| Compound | System | Theory | Remark | Result |
|---|---|---|---|---|
| Ir(111)-(2×2) with 0.25 ML of O in fcc sites | C atom (in C4H10AlO; bonded to H, O and 2 C) of reacted AlMe2(OiPr) (split into C4H10AlO (on Ir and O) and CH3 (on O)), surface concentration Γ = 0.98 nm⁻² | PBEsol ΔSCF on r2SCAN+rVV10 geometries | its lab check passed, but had no case like this; other products may be lower | C 1s core-level binding energy (CLBE, Fermi-level reference, aligned to one measured peak) 285.95 eV |
| clean Rh(111) | C atom (in CH; bonded to H, and to 3 Rh of the surface) of reacted CH2 (split into CH (on Rh) and H (on Rh)), surface concentration Γ = 1.01 nm⁻² | PBEsol ΔSCF on r2SCAN+rVV10 geometries | other products may be lower | C 1s core-level binding energy (CLBE, Fermi-level reference, aligned to one measured peak) 283.61 eV |
| amorphous SiO2 with 4.1 OH per nm² | C atom (in a molecule with no bond to the surface; bonded to 4 C) of intact adsorbed tBuCOOH, coverage 0.69 per nm² | r2SCAN ΔSCF on r2SCAN+rVV10 geometries | its lab check passed, but had no case like this; one small patch, and a learned potential made the glass; the surface is metastable, as it has a lower form | BE(C 1s) relative to E_vac of the surface prior to adsorption (single-line experimental calibration) 290.96 eV |
| clean Cu(111) | C atom (in C4H13AlN; bonded to 3 H and N; one of 2 alike) of reacted AlH3(NEtMe2) (split into C4H13AlN (on Cu) and H (on Cu)), surface concentration Γ = 1.14 nm⁻² | RPBE ΔSCF on r2SCAN+rVV10 geometries | its lab check passed, but had no case like this; other products may be lower; the hole is probably overscreened in this small cell | C 1s core-level binding energy (CLBE, Fermi-level reference, aligned to one measured peak) 286.64 eV |
| clean Mo(110) | C atom (bonded to O and W, and to 3 Mo of the surface; C-O 1.26 Å, C-W 2.23 Å, C-surface Mo 2.08 to 2.60 Å) of intact adsorbed W(CO)6, surface concentration Γ = 0.89 nm⁻² | RPBE ΔSCF on r2SCAN+rVV10 geometries | its lab check passed, but had no case like this; partly dissociated, with a bond stretched by over 18% | C 1s core-level binding energy (CLBE, Fermi-level reference, aligned to one measured peak) 284.91 eV |
| bare C54-phase TiSi2(001) | C atom (in C2H5; bonded to 3 H and C, and to Ti of the surface) of reacted GaEt3 (split into C4H10Ga (on Si and Ti) and C2H5 (on Si and Ti)), surface concentration Γ = 0.64 nm⁻² | RPBE ΔSCF on r2SCAN+rVV10 geometries | its lab check passed, but had no case like this; the thin slab distorts; the surface is metastable, as it has a lower form; other products may be lower | C 1s core-level binding energy (CLBE, Fermi-level reference, aligned to one measured peak) 285.27 eV |
| Ru(0001), with a quarter layer of O in hcp hollows (2×2) | C atom (bonded to 3 H and N; one of 2 alike) of intact adsorbed 1,3-dimethylimidazol-2-ylidene, coverage 0.99 per nm² | RPBE ΔSCF on r2SCAN+rVV10 geometries | its lab check passed, but had no case like this; a bond of the surface opens | C 1s core-level binding energy (CLBE, Fermi-level reference, aligned to one measured peak) 286.18 eV |
| bare TiN(100) surface | C atom (bonded to 3 H and C) of intact adsorbed SiMe3(OEt), surface concentration Γ = 0.86 nm⁻² | r2SCAN ΔSCF on r2SCAN+rVV10 geometries | its lab check passed, but had no case like this; the hole is probably overscreened in this small cell | C 1s core-level binding energy (CLBE, Fermi-level reference, aligned to one measured peak) 286.46 eV |